Calculated properties

Compound & Symmetry & Functional & Result \\
\hline
pyrite-type silicon diphosphide & Pa$\bar{3}$ & r²SCAN & Im ε$_{inter}$ at ħω = 3 eV 22; Im ε$_{inter}$ at ħω = 5 eV 21 \\
Ba$_5$LaS$_6$ & C2/m & r²SCAN+rVV10 & Im ε$_{inter}$ at ħω = 0.5 eV 1.4; Im ε$_{inter}$ at ħω = 0.75 eV 0.34; Im ε$_{inter}$ at ħω = 1 eV 0.15; Im ε$_{inter}$ at ħω = 1.25 eV 0.15; Im ε$_{inter}$ at ħω = 1.5 eV 0.41; Im ε$_{inter}$ at ħω = 2 eV 0.12 \\
ScCo$_8$ & I4/mmm & r²SCAN & Im ε$_{inter}$ at ħω = 0.5 eV 86; Im ε$_{inter}$ at ħω = 0.75 eV 71; Im ε$_{inter}$ at ħω = 1 eV 56; Im ε$_{inter}$ at ħω = 1.25 eV 44; Im ε$_{inter}$ at ħω = 1.5 eV 34; Im ε$_{inter}$ at ħω = 2 eV 23 \\
Sr$_2$AgIn$_2$ & C2/m & r²SCAN & Im ε$_{inter}$ at ħω = 3 eV 7.1; Im ε$_{inter}$ at ħω = 5 eV 4.5 \\
Sr3Ca4Sn3N2 & Cmmm & r²SCAN & Im ε$_{inter}$ at ħω = 0.5 eV 9.2; Im ε$_{inter}$ at ħω = 0.75 eV 5.5; Im ε$_{inter}$ at ħω = 1 eV 5.9; Im ε$_{inter}$ at ħω = 1.25 eV 7.0; Im ε$_{inter}$ at ħω = 1.5 eV 8.2; Im ε$_{inter}$ at ħω = 2 eV 9.2 \\
ordered VW$_{0.8}$Mo$_{0.2}$ & P4/mmm & r²SCAN & Im ε$_{inter}$ at ħω = 0.5 eV 37; Im ε$_{inter}$ at ħω = 0.75 eV 27; Im ε$_{inter}$ at ħω = 1 eV 27; Im ε$_{inter}$ at ħω = 1.25 eV 24; Im ε$_{inter}$ at ħω = 1.5 eV 26; Im ε$_{inter}$ at ħω = 2 eV 25 \\
Ba2Ga3Ge5 & P-4m2 & r²SCAN & Im ε$_{inter}$ at ħω = 3 eV 18; Im ε$_{inter}$ at ħω = 5 eV 6.4 \\
Ta3Nb2Fe2 & I4/mmm & r²SCAN & Im ε$_{inter}$ at ħω = 3 eV 16; Im ε$_{inter}$ at ħω = 5 eV 15 \\